Hf3Ta2NbC6 (P-3m1) was studied in PBEsol, where its lowest q = 0 optical phonon frequency ν_opt (minus sign if imaginary) equals 77.39 cm-1, its phonon-limited basal-plane resistivity at 300 K equals 17.50 μΩ cm, its phonon contribution to the c-axis resistivity at 300 K equals 16.50 μΩ cm, its dimensionless electron–phonon coupling λel-ph equals 0.520 and its electronic mean free path ℓ at 300 K equals 6.568 nm.
ZrIrAl (P63/mmc, hexagonal) was studied in vdW-DF-C09 (remark: doubtful: it includes the strain energy of another functional's geometry), where its formation energy equals -0.72 eV/atom.
Within PET-OMAD-S (machine-learned potential), GeSi7 (P-4m2, tetragonal) (-3% [001] uniaxial strain) is found to have an atomic volume of 20.1 Å³/atom.
Within r2SCAN+rVV10, Y2Mn2Ga (Cmmm, orthorhombic) is found to have a formation energy of 0.02 eV/atom.
W3CuAl2 (P2/m, monoclinic) (in the Ti3CuAl2 lattice) was studied in r2SCAN, where its average distance from each atom to its closest neighbor equals 2.690 Å and its average distance from the W site to its 12 nearest neighbors equals 2.791 Å.
Within SevenNet-l3i5+D3(BJ) (machine-learned potential), Sr2CdO3 (I4/mmm, tetragonal) (remark: without LO-TO splitting) is found to have an ω_max(Γ) of 448 cm-1.
K2InScS4 (P-3m1, trigonal) was studied in HSE06, where its formation energy equals -1.49 eV/atom.
Within HSE06, CaHOAt (C2/m, monoclinic) is found to have an average bond length from Ca to its 3 closest atoms of 2.334 Å.
Within LDA, In8P7As (R3m, rhombohedral) (remark: doubtful: it includes the strain energy of another functional's geometry) is found to have a formation energy of -0.20 eV/atom.
CsMg2Cd2P3 (P4mm, tetragonal) (in the CsMg2Cd2As3 lattice) was studied in M05-2X, where its calculated E_gap equals 3.72 eV.
Mg3SSe2 (Immm, orthorhombic) (-1% (001) biaxial strain) was studied in r2SCAN, where its atomic volume equals 19.1 Å³/atom.
Within LDA, Pb2GeO4 (P1, triclinic) is found to have an average electron effective mass of 0.60 m0.
Within PET-OMat-S (machine-learned potential), ZnYAl4 (P-3m1, trigonal) is found to have a lowest q = 0 optical phonon frequency ν_opt (minus sign if imaginary) of -47.33 cm-1.
Ca2Rh3Zn (R-3m, rhombohedral) was studied in PET-MAD-S 1.6 (machine-learned potential), where its atomic volume equals 17.6 Å³/atom.
Within PBEsol, W2TiAl (P42/mmc) is found to have a lowest q = 0 optical phonon frequency ν_opt (minus sign if imaginary) of 74.23 cm-1, a phonon-limited basal-plane resistivity at 300 K of 104.1 μΩ cm, a phonon contribution to the c-axis resistivity at 300 K of 39.65 μΩ cm, a dimensionless electron–phonon coupling λel-ph of 0.898 and an electronic mean free path ℓ at 300 K of 1.803 nm.
Cd2Hg4STe5 (P3m1, trigonal) (+0.5% [1-100] uniaxial strain) was studied in Stillinger-Weber (force field), where its atomic volume equals 32.2 Å³/atom.
CaZnBr2 (R-3m, rhombohedral) was studied in r2SCAN (remark: doubtful: two programs disagree under PBEsol), where its atomic volume equals 37.3 Å³/atom.
Within vdW-DF2, Sc2Cu2C (R-3m) (on the lattice of Sc2Ag2C) is found to have a D(E) averaged from about 0.2 eV below to about 0.2 eV above EF of 0.493 states/eV per atom.
Within r2SCAN, BaCu2AsP (I4mm, tetragonal) is found to have a ρ × λ parallel to the c axis of 21.13 10⁻¹⁶ Ω m².
Ti2N2O (Cmc21, orthorhombic) was studied in LDA, where its Debye temperature ΘD from the average sound velocity equals 405.8 K.
Within HSE06, TaZnSi2 (P4/mmm) is found to have a D(E) averaged from about 0.2 eV below to about 0.2 eV above EF of 0.500 states/eV per atom.
Sc2ZnGeO6 (R-3) was studied in WC, where its calculated E_gap equals 3.62 eV.
Within r2SCAN0, MgAgCl3 (R-3) is found to have a calculated E_gap of 5.65 eV.
Within PET-MAD-S 1.6 (machine-learned potential), Ti3NbCN3 (P4mm, tetragonal) is found to have an atomic volume of 10.1 Å³/atom.